Computed values

* SiS₂ → SiS + S (gas phase): B2GP-PLYP-D3(BJ)//ωB97X-D3(BJ) (remark: not checked against measurements) BDE at 0 K 3.41 eV
* wurtzite Al0.67Sc0.33N with La on 16.7% of the cation sites, (0001) film at +3% biaxial strain, one quasi-random Al24Sc16La8N48 cell, single domain: r²SCAN (remark: not checked against measurements) C11 195 GPa, C12 108 GPa, C13 108 GPa, C33 170 GPa, C44 86 GPa
* H-covered 2×2 InP(001) surface, neutral Be atom on In's site, one H on each dimer, 1.39 nm² cell: r2SCAN+rVV10 (remark: a carrier lies partly on the slab's underside) average Be–host bond length for Be in the second atomic layer 2.24 angstrom, mean length of the Be atom's bonds to the host (in the fourth atomic layer) 2.21 Å, average bond length between a Be atom in the sixth atomic layer and its host neighbors 2.25 angstrom, mean length of the Be atom's bonds to the host (in the eighth atomic layer) 2.24 Å, mean length of the Be atom's bonds to the host (in the tenth atomic layer) 2.25 Å
* gaseous ScCl3, 10 Pa in 100 Pa of N2: ωB97M-V//PBE0-D3(BJ) (remark: not checked against measurements) log10 of the equilibrium fraction of formula units present as monomers at 100 °C -7.5, log10 of the equilibrium fraction of formula units present as monomers at 200 °C -4.6, log10 of the equilibrium fraction of formula units present as monomers at 300 °C -2.6, log10 of the equilibrium fraction of formula units present as monomers at 400 °C -1.3
* reaction AlH2(N(CH3)2)* → AlH2* + N(CH3)2* on Al-terminated γ-TiAl(110): r2SCAN+rVV10//rev-vdW-DF2 (remark: the same calculation in rev-vdW-DF2 missed its lab check; the slab's lower magnetic state isn't used) transition-state energy relative to the adsorbed reactant 0.94 eV, transition-state energy referenced to the vapour-phase reactant -1.61 eV
* (101̄4) NiCl₂ with one additional NiCl₂ unit, reaction Ni* + 2 Cl* + 2 PMe3(g) → NiCl2(PMe3)2(g) at the added Ni atom (originally bonded to 4 Cl), 1.44 nm² cell: HSE06-D3(BJ)//r2SCAN+rVV10 (remark: not checked against measurements; another spin state is close in energy) ΔE_rxn per atom removed (overall reaction) -1.55 eV
* otherwise H-terminated Si(110), band of the bend of SiH bonded to three Si (4 modes per cell) at the reacting site after the step SiH2Cl2(g) → SiH2Cl* + Cl* (at two bonded surface atoms (bare Si and bare Si)), 1.3 nm² cell: r2SCAN+rVV10 (remark: the product may have lower forms) intensity-weighted mean harmonic frequency 635 1/cm, harmonic frequency of the deuterated isotopologue (D replacing H) 468 1/cm
* amorphous gallium zinc oxide with an atomic Ga:Zn ratio of 5:1, O atom (neighbours Ga at 1.78 Å (which has 4 O), Ga at 1.79 Å (5 O); 2.93 Å from the defect) at an O vacancy (charge 0; the missing O was bonded to 3 Ga; nearest metals Ga at 1.4 Å, Ga at 1.5 Å, Ga at 2.1 Å, Ga at 3.2 Å and Ga at 3.3 Å): LAK ΔSCF on r2SCAN geometries (remark: not checked against measurements; a learned potential made the glass) ΔEB(O 1s) with respect to the pristine-film O average -1.32 eV
* Ti adatom on free-standing monolayer InSe: r2SCAN+rVV10 (remark: such values missed their lab check) transition level ε(2+/+) measured from the VBM 0.17 eV, transition level ε(2+/+) measured down from the CBM 1.90 eV, (+2/+1) transition level referenced to vacuum -6.10 eV, transition level ε(+/0) measured from the VBM 0.96 eV, transition level ε(+/0) measured down from the CBM 1.11 eV, (+1/0) transition level referenced to vacuum -5.31 eV
* fluorinated α-Al₂O₃ (0001) surface with an F coverage of 10.2 nm⁻², reaction Al(NMe2)* + F* + HNMe2(g) → Al(NMe2)2* + HF(g) at a top Al atom (originally bonded to 3 F and 3 O), in a rebuilt form of the surface, 1.37 nm² cell: r2SCAN+rVV10 (remark: not checked against measurements; the starting site has a lower form; the surface has many rebuilt forms, and lower ones may exist) reaction energy ΔE for taking up the ligand 0.57 eV
* NH₂/NH-terminated amorphous Si₃N₄ (4.3 NH₂/nm², 4.3 NH/nm²), reaction [C5H7O2]* + Mo(MeCp)(CO)2(NO) → [C5H7O2]Mo(MeCp)(CO)(NO)* + CO (Mo(MeCp)(CO)2(NO) = dicarbonyl(methylcyclopentadienyl)(nitrosyl)molybdenum) at a full inhibitor layer of acetylacetone (enol) (bound by Hacac + NH2* → C5H7O2* + NH3; 3.4 per nm²), less one molecule per cell,, 1.16 nm² cell: r2SCAN+rVV10 (remark: an unconfirmed saddle; one patch of a glass that a learned potential made; the slab has a lower form) r‡(Mo–O) for the reacting atoms 2.10 angstrom, r‡(Mo–C) for the reacting atoms 2.21 angstrom
* orthorhombic Hf₀.₅Zr₀.₅O₂(100)/amorphous SiO₂ stack, O atom (bonded to 2 Zr at 2.02 to 2.23 Å and 1 Hf at 2.11 Å; 3.0 Å from the defect's centre; 1.8 Å into the orthorhombic Hf0.5Zr0.5O2 from the interface) at an O vacancy (charge 0; 0.3 Å into the orthorhombic Hf0.5Zr0.5O2 from the interface) in a stack: PBEsol ΔSCF on HSE06 geometries (remark: atoms' shifts narrowly missed their lab check; one small model of the interface; the alloy is an ordered stand-in) ΔEB(O 1s) relative to the same atom in the defect-free system -0.02 eV, O 1s core-level shift in the initial-state approximation, with respect to the same atom in the absence of the defect 0.02 eV, final-state component of the O 1s CLS vs. the same atom in the defect-free cell -0.04 eV
* C40 NbSi₂(0001) homojunction at an interfacial O coverage of 6.7 atoms nm⁻², listed from the bottom up, close-packed rows parallel: PBEsol + Landauer transport (remark: the same calculation in r2SCAN missed its lab check on sharp joins of pure metals; an idealized interface) Sharvin-corrected specific resistance 6.84 fΩ m², mean probability of electron backscattering at the interface 70.9 %, Landauer–Büttiker conductance per unit area 0.1037 ×10¹⁵ S/m²
* beta-Ga2O3 in C2/m, Be on Ga's site, tetrahedral Ga site, charge -1, no free-carrier scattering, 1e20 defects/cm³: r2SCAN + T-matrix and Boltzmann transport (remark: this method missed its lab check on dopants that give free carriers; the change in the bonds probably reaches beyond the atoms calculated; the longest shear waves are probably too slow) ⟨τph-def⁻¹⟩ at 1 THz (mass difference only) 0.057 ns⁻¹
* interstitial H in amorphous In-Ga oxide (In:Ga = 1:5), 180-atom sample no. 1: DD-PBE0 + transition-state theory with r2SCAN prefactors (remark: a learned potential made the glass; the activation energy is too high, to judge by measurements) trap-limited defect diffusivity at 100 °C as log10(D in cm²/s), EF at the CBM, trapping in charge state -1 -22.2, trap-limited defect diffusivity at 200 °C as log10(D in cm²/s), EF at the CBM, trapping in charge state -1 -17.7, trap-limited defect diffusivity at 300 °C as log10(D in cm²/s), EF at the CBM, trapping in charge state -1 -14.8, trap-limited defect diffusivity at 400 °C as log10(D in cm²/s), EF at the CBM, trapping in charge state -1 -12.8
* gas-phase reaction Hf(SMe)4 → Hf(SMe)3 + SMe: ωB97M-V//PBE0-D3(BJ) (remark: not checked against measurements) enthalpy of bond dissociation at 298 K 382.2 kJ/mol, reaction Gibbs energy, ΔrG, at T = 298 K and p = 1 bar 331 kJ/mol, reaction Gibbs energy, ΔrG, at T = 500 K and p = 1 bar 294 kJ/mol, reaction Gibbs energy, ΔrG, at T = 700 K and p = 1 bar 257 kJ/mol
* bare W(110), reaction HfCl4 → HfCl3* + Cl* at a full inhibitor layer of trimethylamine (bound by NMe3 → C3H8N* + ½ H2; 3.4 per nm²), 1.48 nm² cell: optB88-vdW//r2SCAN+rVV10 (remark: not checked against measurements; the inhibitors move aside, over an unknown barrier) adsorbed-product state energy with respect to the isolated reactants -0.94 eV
* gaseous MoH2F2, name: difluorodihydridomolybdenum: ωB97X-D3(BJ) (remark: a ground state's spin is unsure) zero-point energy 0.457 eV, harmonic wavenumber of the lowest-frequency vibration 174 1/cm, highest normal-mode frequency (harmonic) 2044 1/cm
* one Sb-for-Si substitution 0.5 Å deep in tetragonal MoSi₂(112) with Si termination: rev-vdW-DF2 (remark: this method missed its lab check on pure metals) Sb-on-Si defect formation energy E_f (chemical potentials: gas-phase SbH₃ − 3/2 H₂ for Sb, elemental solid for Si) -1.54 eV, seg. energy (ref. like site at depth 4.4 Å, negative favors this site) -1.82 eV
* transition state of the gas-phase reaction Hf(N(CH3)2)3Cp + HOSiH2OSiH2OH → Hf(OSiH2OSiH2OH)(N(CH3)2)3 + CpH, singlet path; path: proton relay through the neighboring OH; second reactant: a molecular model of a pair of neighbouring silanols; surface modeled: silica: ωB97X-D3(BJ) length of the forming Hf–O bond 2.13 angstrom, Mayer bond order (MBO) of the Hf–O bond being formed 0.56, length of the forming H–C bond 1.50 angstrom, Mayer bond order (MBO) of the H–C bond being formed 0.42, length of the forming H–O bond 1.07 angstrom, Mayer bond order (MBO) of the H–O bond being formed 0.69
* step in which adsorbed CHCHCHCHC and adsorbed O react to give adsorbed CCHCHCHC and adsorbed OH on Ir(211): optB88-vdW//rev-vdW-DF2 (remark: not checked against measurements) energy change of the surface reaction, each species adsorbed on its own 0.08 eV
* gas-phase reaction Ge(vinyl)Cl3 → GeHCl3 + C2H2: PBE0-D3(BJ) (remark: not checked against measurements) reaction enthalpy at 298 K 199.8 kJ/mol, reaction entropy ΔSr (298 K, 1 bar) 137 J/(mol K)
* isolated slab with 8 metal-atom layers built from bulk ferroelectric Pca21 Hf₀.₅Zr₀.₅O₂ in the (101) orientation, polar axis c, Hf and Zr in alternate planes, 1×2 cell, with 1 × (OH⁻ added on the positive face and H⁺ added on the negative face) per 74 Å² cell: one-shot HSE06 on r2SCAN+rVV10 orbitals and geometries (remark: this method missed its lab check; sensitive to the arrangement of H; the k-mesh can miss a band edge) IE from the bulk valence band edge (P⁺ face) 6.93 eV, ionisation energy from the bulk band edge (polarisation's negative face) 7.62 eV
* adsorbed Al(CH₃)₂ on Al₃Sc(111) (mixed Al/Sc termination, Al precoverage 16.4 nm⁻²), 1.16 nm² cell: RPBE//rev-vdW-DF2 (remark: the same calculation in rev-vdW-DF2 missed its lab check on clean surfaces; the surface itself rearranges; the layer rearranges into a lower form than its reference; an adsorbed state may be short-lived) formation energy E_f with respect to solid aluminum and gaseous CH₄ and H₂ 1.31 eV, shift in adsorption energy vs. the clean surface (positive if weaker) 0.40 eV